Simulation summary

At the PBEsol level, tetragonal ordered Ti0.2Zr0.8 (#87) shows a bulk modulus K of 98 GPa.
According to HSE06, ReNi5 (P-62m) has a bulk modulus K of 259 GPa.
According to rVV10, monoclinic TaSn3S5TeSe2 (#6) has a bulk modulus K of 31 GPa.
According to PBEsol, triclinic ZnTlAlSe2STe (#1) has a bulk modulus K of 36 GPa.